Simulation summary

Y2Ag2Zn15 (space group R-3m, #166) by DFT (r2SCAN) => average Bader charge of Y 1.65 e, average Bader charge of Ag -0.41 e, average Bader charge of Zn -0.16 e